Simulation summary

Task: estimate the r2SCAN+rVV10 result for a surface Al atom (bonded to 3 N, and to Cl of the adsorbate; 0.1 Å below the adsorbate-free surface's top heavy atom) beside intact adsorbed SiMe3Cl on bare AlN(10-10) (coverage 1.08 per nm²) (remark: at best metastable, as a reacted form is lower).
Answer: min. Al-N bond distance 1.79 Å, distance from Al to its farthest bonded N neighbor 1.86 Å and Al(surface)-Cl(adsorbate) bond distance 2.43 Å